When the gas-phase ion-pair formation e⁻ + AsHEt → AsH⁻ + C2H5⁺ + e⁻ is calculated with ωB97M-V//ωB97X-D3(BJ) (remark: not checked against measurements), the reaction threshold energy from thermochemistry at 0 K is 9.34 eV.

When the gas-phase ion-pair formation e⁻ + SnBrI → SnBr⁺ + I⁻ + e⁻ is calculated with CCSD(T)//ωB97X-D3(BJ) (remark: not checked against measurements), the reaction threshold energy from thermochemistry at 0 K is 6.77 eV.

We ran r2SCAN-D4//ωB97X-D3(BJ) on the gas-phase dissociative ionization e⁻ + TaMe → Ta⁺ + CH3 + 2 e⁻ (remark: not checked against measurements; an atom's spin-orbit lowering may be too small) and found that its reaction threshold energy from thermochemistry at 0 K is 9.74 eV.

When the gas-phase dissociative ionization e⁻ + Si(NMe2)2(OiPr) → Si(NMe2)(OiPr) + NMe2⁺ + 2 e⁻ is calculated with PBE0-D3(BJ)//ωB97X-D3(BJ) (remark: not checked against measurements; a ground state's spin is unsure; the ion is taken intact, though it has a lower isomer), the reaction threshold energy from thermochemistry at 0 K is 10.60 eV.

When the reaction AlCl(PH3)(g) + e⁻ → Al(PH3)(g) + Cl⁻(g) is calculated with ωB97M-V//ωB97X-D3(BJ) (remark: not checked against measurements), the reaction threshold energy from thermochemistry at 0 K is 1.57 eV.

When the gas-phase reaction e + Sc(NH2) → NH2⁺ + Sc + 2e is calculated with ωB97M-V//ωB97X-D3(BJ) (remark: not checked against measurements), the reaction threshold energy from thermochemistry at 0 K is 14.69 eV.

We ran PBE0-D3(BJ)//ωB97X-D3(BJ) on the gas-phase ion-pair formation e⁻ + SnEt4 → SnEt3⁺ + C2H5⁻ + e⁻ (remark: not checked against measurements) and found that its reaction threshold energy from thermochemistry at 0 K is 9.11 eV.

We ran CCSD(T)//ωB97X-D3(BJ) on the gas-phase dissociative ionization e⁻ + RuClBr → RuCl + Br⁺ + 2 e⁻ (remark: not checked against measurements; includes a large, rough spin-orbit shift) and found that its reaction threshold energy from thermochemistry at 0 K is 15.17 eV.

When the gas-phase ion-pair formation e⁻ + AlHI2 → AlHI⁺ + I⁻ + e⁻ is calculated with B2GP-PLYP-D3(BJ)//ωB97X-D3(BJ) (remark: not checked against measurements), the reaction threshold energy from thermochemistry at 0 K is 7.62 eV.

When the gas-phase dissociative electron attachment e⁻ + GeMe3Cl → GeMe3 + Cl⁻ is calculated with B2GP-PLYP-D3(BJ)//ωB97X-D3(BJ) (remark: not checked against measurements), the reaction threshold energy from thermochemistry at 0 K is 0.97 eV.

We ran r2SCAN-D4//ωB97X-D3(BJ) on the gas-phase dissociative electron attachment e⁻ + W(C2Me2)(CO)4 → W(CO)4⁻ + MeC≡CMe (C2Me2: 2-butyne) (remark: not checked against measurements) and found that its reaction threshold energy from thermochemistry at 0 K is 0.32 eV.

When the reaction BH2(NH3)(g) + e⁻ → BH(NH3)(g) + H⁻(g) is calculated with B2GP-PLYP-D3(BJ)//ωB97X-D3(BJ) (remark: not checked against measurements; a ground state's spin is unsure), the reaction threshold energy from thermochemistry at 0 K is 3.68 eV.

We ran CCSD(T)//ωB97X-D3(BJ) on the gas-phase reaction e + SbHBr2 → SbBr2 + H⁺ + 2e (remark: not checked against measurements) and found that its reaction threshold energy from thermochemistry at 0 K is 16.18 eV.

When the gas-phase dissociative ionization e⁻ + MoO2(NMe2) → MoO(NMe2) + O⁺ + 2 e⁻ is calculated with PBE0-D3(BJ)//ωB97X-D3(BJ) (remark: not checked against measurements), the reaction threshold energy from thermochemistry at 0 K is 20.26 eV.

We ran B2GP-PLYP-D3(BJ)//ωB97X-D3(BJ) on the gas-phase ion-pair formation e⁻ + RuH2(CO) → RuH(CO)⁺ + H⁻ + e⁻ (remark: not checked against measurements) and found that its reaction threshold energy from thermochemistry at 0 K is 10.52 eV.

When the gas-phase reaction e + FeOF → FeO + F⁺ + 2e is calculated with ωB97M-V//ωB97X-D3(BJ) (remark: not checked against measurements; a ground state's spin is unsure), the reaction threshold energy from thermochemistry at 0 K is 22.35 eV.

When e + SiOClBr → Cl + SiOBr+ + 2e (dissociative ionization, gas phase) is calculated with PBE0-D3(BJ)//ωB97X-D3(BJ) (remark: not checked against measurements), the reaction threshold energy from thermochemistry at 0 K is 13.37 eV.

We ran B2GP-PLYP-D3(BJ)//ωB97X-D3(BJ) on neutral loss of C2H4 on electron ionization of gaseous GaF3(C2H4) (products: GaF3⁺ + C2H4 + 2 e⁻) (remark: not checked against measurements) and found that its reaction threshold energy from thermochemistry at 0 K is 14.77 eV.

When the gas-phase ion-pair formation e⁻ + GeCl3(NH2) → GeCl3⁻ + NH2⁺ + e⁻ is calculated with PBE0-D3(BJ)//ωB97X-D3(BJ) (remark: not checked against measurements), the reaction threshold energy from thermochemistry at 0 K is 10.77 eV.

When the HfF⁻ + O dissociation channel of electron attachment to an isolated HfOF molecule is calculated with r2SCAN-D4//ωB97X-D3(BJ) (remark: not checked against measurements), the reaction threshold energy from thermochemistry at 0 K is 7.36 eV.

We ran B2GP-PLYP-D3(BJ)//ωB97X-D3(BJ) on the polar dissociation of an isolated GaHF2 molecule to GaHF⁺ and F⁻ by electron impact (remark: not checked against measurements) and found that its reaction threshold energy from thermochemistry at 0 K is 10.01 eV.

We ran PBE0-D3(BJ)//ωB97X-D3(BJ) on the gas-phase ion-pair formation e⁻ + GaH2(OiPr) → GaH2⁻ + OiPr⁺ (rearranged) + e⁻ (remark: not checked against measurements) and found that its reaction threshold energy from thermochemistry at 0 K is 8.42 eV.

When the gas-phase dissociative ionization e⁻ + GeFBr2 → GeFBr⁺ + Br + 2 e⁻ is calculated with r2SCAN-D4//ωB97X-D3(BJ) (remark: not checked against measurements), the reaction threshold energy from thermochemistry at 0 K is 11.81 eV.

When the gas-phase dissociative ionization e⁻ + NbFCl → NbCl⁺ + F + 2 e⁻ is calculated with B2GP-PLYP-D3(BJ)//ωB97X-D3(BJ) (remark: not checked against measurements), the reaction threshold energy from thermochemistry at 0 K is 13.63 eV.